With PET-OMat-S (machine-learned potential), we obtain for CdPb4STe4 (space group R3m) (sheared by +3.6% between the [11-20] and [1-100] axes) a strain energy of 0.878 meV per atom and a shear stress σs of 0.219 GPa.
Calculations on InScN2 (space group R-3m) (+1.5% (0001) biaxial strain) with r2SCAN yield a strain energy of 7.115 meV per atom and a mean biaxial stress (tension positive) of 6.470 GPa.
Calculations on Mo5Nb2Ta (space group I4/mmm) (-1.5% (001) biaxial strain) with PET-OMat-S (machine-learned potential) yield a strain energy of 9.613 meV per atom and a mean biaxial stress (tension positive) of -6.333 GPa.
Calculations on B3 magnesium selenide (+1.6% (001) biaxial strain) with SOGGA11 (remark: doubtful: the cells may be in different spin or electronic states, so their differences needn't come from the stated change) yield a strain energy of -6.719 meV per atom and a mean biaxial stress (tension positive) of 0.450 GPa.
Calculations on In2Ga2PSb3 (space group P3m1) (-0.8% uniaxial strain along [0001]) with r2SCAN yield a strain energy of 0.623 meV per atom and a uniaxial tensile stress (negative in compression) of -0.840 GPa.
With PET-OMat-S (machine-learned potential), we obtain for silicon (space group C2/m) (-1% strain applied along the [100] axis) a strain energy of 0.762 meV per atom and a uniaxial tensile stress (negative in compression) of -1.151 GPa.
Calculations on Sn2In7 (space group P-31m) (+1.6% (11-20) biaxial strain) with PET-OMat-S (machine-learned potential) yield a strain energy of 0.071 meV per atom and a mean biaxial stress (tension positive) of 0.199 GPa.
Calculations on chalcopyrite zinc germanium phosphide (+1% (110) biaxial strain) with SevenNet-0 (machine-learned potential) yield a strain energy of 1.337 meV per atom and a mean biaxial stress (tension positive) of 1.036 GPa.
Calculations on bismuth dioxide (space group C2/c) (+2% strain applied along the [001] axis) with TM yield a strain energy of 1.765 meV per atom and a uniaxial tensile stress (negative in compression) of 2.296 GPa.
With GFN1-xTB (tight binding), we obtain for PbGe8Si3 (space group P3m1) (+1.5% shear strain between [1-100] and [11-20]) a strain energy of 0.342 meV per atom and a shear stress σs of 0.364 GPa.
With PET-MAD-S 1.6 (machine-learned potential), we obtain for cobalt digermanide (space group Cmce) (-1.5% (100) biaxial strain) a strain energy of 5.191 meV per atom and a mean biaxial stress (tension positive) of -3.937 GPa.
With PET-OMat-S (machine-learned potential), we obtain for anhydrite (CaSO4) (space group Cmcm) (-0.8% uniaxial strain along [100]) a strain energy of 0.281 meV per atom and a uniaxial tensile stress (negative in compression) of -0.852 GPa.
With PBEsol, we obtain for B2NAs (space group P-4m2) (under uniaxial strain of +1.6% in the [001] direction, other dimensions fixed) a strain energy of 3.224 meV per atom and a uniaxial tensile stress (negative in compression) of 7.003 GPa.
Calculations on cubic magnesium peroxide (-3% biaxial (001) strain at constant perpendicular cell length) with AM05 yield a strain energy of 18.69 meV per atom and a mean biaxial stress (tension positive) of -11.11 GPa.
Calculations on NbCsNa2O4 (space group I-42m) (-2% (001) biaxial strain) with vdW-DF3-opt2 yield a strain energy of 4.275 meV per atom and a mean biaxial stress (tension positive) of -1.867 GPa.
Calculations on SnS2 (space group Fd-3m) (-1.2% uniaxial strain along [001]) with LDA yield a strain energy of 0.545 meV per atom and a uniaxial tensile stress (negative in compression) of -0.644 GPa.
With r2SCAN+D3(BJ), we obtain for bismuthinite (bismuth sulfide) (space group Pnma) (-0.75% (100) biaxial strain) a strain energy of 0.814 meV per atom and a mean biaxial stress (tension positive) of -0.693 GPa.
Calculations on GaAlBP3 (space group P3m1) (-0.75% biaxial strain in the (0001) plane) with PBEsol yield a strain energy of 1.277 meV per atom and a mean biaxial stress (tension positive) of -1.571 GPa.
Calculations on SnCdS2 (space group C2/m) (-1.2% (001) biaxial strain) with r2SCAN yield a strain energy of 2.399 meV per atom and a mean biaxial stress (tension positive) of -1.449 GPa.
With PBEsol, we obtain for Si2S3O (space group C2) (+2% (010) biaxial strain) a strain energy of 4.024 meV per atom and a mean biaxial stress (tension positive) of 1.549 GPa.
Calculations on SnPbSeS (space group Pmm2) (+2% (100) biaxial strain) with PBEsol yield a strain energy of 5.952 meV per atom and a mean biaxial stress (tension positive) of 1.760 GPa.
With GFN1-xTB (tight binding), we obtain for Sn4SiGe5 (space group Imm2) (-2% biaxial strain in the (010) plane) a strain energy of 4.939 meV per atom and a mean biaxial stress (tension positive) of -1.492 GPa.
Calculations on Be5MgS2Te4 (space group P3m1) (-3% strain applied along the [0001] axis) with PBEsol+D3(BJ) yield a strain energy of 7.982 meV per atom and a uniaxial tensile stress (negative in compression) of -4.161 GPa.
Calculations on titanium orthosilicate (space group I-4) (+2% biaxial (001) strain at constant perpendicular cell length) with rigid-ion Morse (force field) yield a strain energy of 11.01 meV per atom and a mean biaxial stress (tension positive) of 4.234 GPa.
With PET-MAD-S 1.6 (machine-learned potential), we obtain for Li4OBr2 (space group I4/mmm) (+1.5% strain applied along the [110] axis) a strain energy of 0.726 meV per atom and a uniaxial tensile stress (negative in compression) of 1.006 GPa.
With optB88-vdW, we obtain for Pb2SeTe (space group R-3m) (-3% biaxial strain in the (0001) plane) a strain energy of 12.35 meV per atom and a mean biaxial stress (tension positive) of -2.006 GPa.
With r2SCAN, we obtain for SnAg2BaS4 (space group I222) (-1.2% strain applied along the [010] axis) a strain energy of 0.332 meV per atom and a uniaxial tensile stress (negative in compression) of -0.355 GPa.
Calculations on PtZrGe (space group F-43m) (-3% (001) biaxial strain) with PBEsol yield a strain energy of 23.72 meV per atom and a mean biaxial stress (tension positive) of -6.477 GPa.
Calculations on 27R-silicon carbide (+0.8% (0001) biaxial strain) with MACE-MPA-0+D3(BJ) (machine-learned potential) yield a strain energy of 2.382 meV per atom and a mean biaxial stress (tension positive) of 4.549 GPa.
With rigid-ion Morse (force field), we obtain for rutile-type zirconia (+3% biaxial (001) strain at constant perpendicular cell length) a strain energy of 38.24 meV per atom and a mean biaxial stress (tension positive) of 14.77 GPa.
Calculations on CsSrBiBr6 (space group P312) (-1.6% biaxial strain in the (11-20) plane) with PBEsol yield a strain energy of 0.593 meV per atom and a mean biaxial stress (tension positive) of -0.135 GPa.
Calculations on NaICl2 (space group C2/c) (+1% (001) biaxial strain) with MACE-MPA-0 (machine-learned potential) yield a strain energy of 0.313 meV per atom and a mean biaxial stress (tension positive) of 0.159 GPa.